Task: estimate the HSE06 hybrid DFT result for the sodium potassium bromide NaK2Br3 (I4/mmm, No. 139) (at the lattice parameters of NaK2Cl3).
Answer: calculated minimum direct energy gap 5.826 eV

Task: estimate the r2SCAN meta-GGA result for Fe2Co (P-3m1) (+3% biaxial strain in the (0001) plane).
Answer: relative change in the (0001) interplanar spacing -1.286 %

Q: What does GGA-PBEsol give for Sc2NiAl (P4/mmm) (on the lattice of Sc2NiIn)?
A: The lowest Γ-point phonon frequency excluding acoustic modes (imaginary reported as negative) is 123.8 cm-1.

Task: estimate the DFT-LDA result for ordered Hg0.25Mg0.75Te0.25Se0.75 (R3m, No. 160) (remark: doubtful).
Answer: one-third of the trace of the high-frequency dielectric tensor 6.742 and static refractive index n(0) averaged over directions 2.596

Task: estimate the r2SCAN meta-GGA result for Cs2MoOF5 (I4mm) (remark: without LO-TO splitting).
Answer: maximum zone-center phonon frequency (no LO-TO splitting) 955 cm-1

Task: estimate the HSE06 hybrid DFT result for CoCu2Al (Pmmm).
Answer: calculated energy gap 0.00 eV

Q: What does PET-MAD-S 1.6+D3(BJ) (machine-learned potential) give for ordered AlAs0.4P0.6 (R3m, No. 160) (-0.75% (0001) biaxial strain)?
A: The cell volume per atom is 20.9 Å³ per atom.

Task: estimate the r2SCAN meta-GGA result for the nickel cobalt sulfide NiCoS2 (R-3m, No. 166).
Answer: magnetic moment 0.20 μB per atom